DFT results

In₂Ga₅Sb₇ [P1, no. 1], Sn_Sb (site 5 of 7), on 1 of 14 sublattice sites | BEEF-vdW | substitution energy E_sub 0.56 eV